| Compound | Symmetry | Theory | Result |
|---|---|---|---|
| rhombohedral In6Ga7 | R-3m | r2SCAN meta-GGA | mean In Bader volume 24.6 Å³; mean Ga Bader volume 19.7 Å³ |
| hexagonal NdP3O9·3H2O | P-6 | r2SCAN meta-GGA | mean Nd Bader volume 15.6 Å³; mean H Bader volume 2.1 Å³; mean P Bader volume 2.9 Å³; mean O Bader volume 16.0 Å³ |
| hexagonal AcAl2 | P6/mmm | r2SCAN meta-GGA | mean Ac Bader volume 29.1 Å³; mean Al Bader volume 27.6 Å³ |
| 6H-rubidium nickel fluoride | - | r2SCAN+U | mean Rb Bader volume 22.3 Å³; mean Ni Bader volume 8.7 Å³; mean F Bader volume 13.2 Å³ |
| monoclinic CuCo3(PO4)4 | Pm | r2SCAN+U | mean Cu Bader volume 9.5 Å³; mean Co Bader volume 8.0 Å³; mean P Bader volume 2.8 Å³; mean O Bader volume 14.3 Å³ |
| LaMg6Ag6 | Immm | r2SCAN meta-GGA | mean La Bader volume 26.2 Å³; mean Mg Bader volume 9.8 Å³; mean Ag Bader volume 30.0 Å³ |
| tetragonal Y5MgAu4 | P4/mmm | r2SCAN meta-GGA | mean Y Bader volume 17.0 Å³; mean Mg Bader volume 27.7 Å³; mean Au Bader volume 31.8 Å³ |
| tetragonal Ag4AuF | P4/mmm | r2SCAN meta-GGA | mean Ag Bader volume 16.4 Å³; mean Au Bader volume 19.0 Å³; mean F Bader volume 11.1 Å³ |
| ZnIn2SeS3 | P1 | r2SCAN+rVV10 | mean Zn Bader volume 13.7 Å³; mean In Bader volume 19.1 Å³; mean Se Bader volume 31.9 Å³; mean S Bader volume 29.1 Å³ |
| rhombohedral SrY3(BO3)4 | R32 | r2SCAN meta-GGA | mean Sr Bader volume 17.6 Å³; mean Y Bader volume 12.7 Å³; mean B Bader volume 1.6 Å³; mean O Bader volume 16.4 Å³ |
| tetragonal CrMn2ZnN | P4/mmm | r2SCAN meta-GGA | mean Cr Bader volume 11.8 Å³; mean Mn Bader volume 11.7 Å³; mean Zn Bader volume 16.7 Å³; mean N Bader volume 9.7 Å³ |
| tetragonal AcRhSiN | P4/nmm | r2SCAN meta-GGA | mean Ac Bader volume 23.1 Å³; mean Rh Bader volume 19.4 Å³; mean Si Bader volume 9.6 Å³; mean N Bader volume 17.3 Å³ |